bond cleavage in gaseous TaCl₅(NH₃)⁻ yielding TaCl₄(NH₃)⁻ and a neutral Cl atom
functional: ωB97M-V//ωB97X-D3(BJ)
remark: not checked against measurements
fragmentation energy at 0 K: 4.44 eV

the gas-phase dissociation GeH2F⁻ → GeH2⁻ + F
functional: ωB97M-V//ωB97X-D3(BJ)
remark: not checked against measurements
fragmentation energy at 0 K: 5.19 eV

dissociation of gaseous SiCl₃I⁺ into SiCl₂I and Cl⁺
functional: ωB97M-V//ωB97X-D3(BJ)
remark: not checked against measurements
fragmentation energy at 0 K: 7.88 eV

gas-phase fragmentation of the CH₂FO⁻ anion to H⁻ and neutral HCOF, parent molecule: fluoromethoxy radical
functional: ωB97M-V//ωB97X-D3(BJ)
remark: not checked against measurements
fragmentation energy at 0 K: 2.13 eV